First-principles data

Crystal; Case; Method; Si–N distance to the leaving group [angstrom]; Imaginary frequency (absolute value) [cm^-1]
second TS on the Si-N cleavage pathway for the reaction between HF2⁻ and the silicon nitride model cluster Si(NHSiH3)2(NH2)-NH2 (solvent: water); "3 further explicit waters, etchant at 1 mol/L, associative path; at this point: Si-N breaks"; B3LYP-D4/C-PCM; 2.721; 101